Computed values

| Compound | System | Theory | Remark | Result |
|---|---|---|---|---|
| clean NiSi(010) surface (indexed in Pnma with b as the shortest axis) | surface Ni atom (bonded to 4 Si, and to N of the adsorbate; 0.2 Å above the adsorbate-free surface's top heavy atom) beside intact adsorbed NF3, surface coverage 0.89 nm⁻² | r2SCAN ΔSCF on r2SCAN+rVV10 geometries | its lab check passed, but had no case like this; the thin slab distorts; the surface is metastable, as it has a lower form; its calibration, in a metal, may not carry over; at best metastable, as a reacted form is lower | Ni 2p3/2 binding energy (referenced to the Fermi level, calibrated to one measured line) 853.02 eV |
| NiAl(110) (clean surface) | surface Ni atom (bonded to 6 Al and 4 Ni, and to Al of the adsorbate; 0.2 Å below the adsorbate-free surface's top heavy atom) beside intact adsorbed AlHMe2, surface coverage 1.08 nm⁻² | PBEsol ΔSCF on r2SCAN+rVV10 geometries | its lab check passed, but had no case like this; partly dissociated, with a bond stretched by over 18% | Ni 2p3/2 binding energy (referenced to the Fermi level, calibrated to one measured line) 852.84 eV; E_B(Ni 2p3/2) − E_B(substrate Ni 2p3/2) -0.03 eV |